Calculated properties

orthorhombic Rh5Pt6In (Cmmm) by r²SCAN + SOC -> magnetic anisotropy constant 0.30 MJ/m³, magnetic anisotropy energy 0.067 meV per magnetic atom
orthorhombic CoIr3 (Pmmn) by r²SCAN + SOC -> magnetic anisotropy constant 5.86 MJ/m³, magnetic anisotropy energy 2.0 meV per magnetic atom, magnetic anisotropy field 23 T, magnetic hardness parameter 4.32, bound on the energy product 79 kJ/m³